Calculated properties

r2SCAN meta-GGA gives cubic Cr4MgCoO8 (space group F-43m, No. 216) (remark: not the ground state) a computed energy band gap of 1.77 eV.

DFT (PBEsol) gives L21 AlCo2Cr (+1% biaxial strain in the (111) plane) a computed energy band gap of 0.00 eV. As measured, unstrained AlCo2Cr (L2_1, Fm-3m) has a band gap of 0 eV (metallic, no gap).

LAK predicts that tetragonal WTa (space group P4/nmm, No. 129) has a computed energy band gap of 0.00 eV.

PBEsol+D3 predicts that orthorhombic AlIn2P2As (space group Imm2, No. 44) has a computed energy band gap of 1.11 eV.